Simulation summary

r²SCAN predicts that Y4CuS2 (space group Cmcm) has a states at the Fermi level per eV per atom of its element (Y 4d) of 0.63, a states at the Fermi level per eV per atom of its element (Cu 3d) of 0.088 and a states at the Fermi level per eV per atom of its element (S 3p) of 0.052.
r²SCAN predicts that ZnPd₇Sb₂As₂ (space group I4/mmm) has a states at the Fermi level per eV per atom of its element (Pd 4d) of 0.22, a states at the Fermi level per eV per atom of its element (Zn 3d) of 0.014, a states at the Fermi level per eV per atom of its element (Sb 5s) of 0.067, a states at the Fermi level per eV per atom of its element (Sb 5p) of 0.44, a states at the Fermi level per eV per atom of its element (As 4s) of 0.024 and a states at the Fermi level per eV per atom of its element (As 4p) of 0.48.
r²SCAN predicts that Ga₃Fe₂La₃ (space group C2/m) has a states at the Fermi level per eV per atom of its element (La 5d) of 0.60, a states at the Fermi level per eV per atom of its element (La 4f) of 0.083, a states at the Fermi level per eV per atom of its element (Fe 3d) of 0.52, a states at the Fermi level per eV per atom of its element (Ga 4s) of 0.038 and a states at the Fermi level per eV per atom of its element (Ga 4p) of 0.38.
r²SCAN gives RuMnV₂ (space group Fm-3m) a states at the Fermi level per eV per atom of its element (V 3d) of 0.76, a states at the Fermi level per eV per atom of its element (Mn 3d) of 0.55 and a states at the Fermi level per eV per atom of its element (Ru 4d) of 0.59.
r²SCAN gives ErAl2Ge2 (space group P-3m1) a states at the Fermi level per eV per atom of its element (Er 5d) of 0.59, a states at the Fermi level per eV per atom of its element (Al 3p) of 0.12, a states at the Fermi level per eV per atom of its element (Ge 4s) of 0.036 and a states at the Fermi level per eV per atom of its element (Ge 4p) of 0.095.
r²SCAN predicts that IrRhHf₂ (space group Cmcm) has a states at the Fermi level per eV per atom of its element (Hf 5d) of 0.24, a states at the Fermi level per eV per atom of its element (Rh 4d) of 0.22 and a states at the Fermi level per eV per atom of its element (Ir 5d) of 0.22.
r²SCAN gives Ti11Co4Ga9 (space group Cmmm) a states at the Fermi level per eV per atom of its element (Ti 3d) of 0.69, a states at the Fermi level per eV per atom of its element (Co 3d) of 0.30, a states at the Fermi level per eV per atom of its element (Ga 4s) of 0.012 and a states at the Fermi level per eV per atom of its element (Ga 4p) of 0.13.
r²SCAN predicts that Sn₂Al₃CoY₃ (space group P-62m) has a states at the Fermi level per eV per atom of its element (Y 4d) of 0.47, a states at the Fermi level per eV per atom of its element (Co 3d) of 0.60, a states at the Fermi level per eV per atom of its element (Al 3p) of 0.15, a states at the Fermi level per eV per atom of its element (Sn 5s) of 0.009 and a states at the Fermi level per eV per atom of its element (Sn 5p) of 0.11.